First-principles data

formula	space group	case	method	remark	lattice thermal conductivity at 300 K (with only the defect's force-constant change) [W/(m K)]
3C-SiC	F-43m	Au_C, charge state +3, free-carrier scattering neglected, defect concentration 1 × 10²⁰ cm⁻³	HSE06 (partly with r2SCAN force constants) + T-matrix and Boltzmann transport	the same calculation in r2SCAN missed its lab check on dopants that give free carriers; the defect's scattering is probably a little low; from a small supercell, whose images affect the defect strongly	263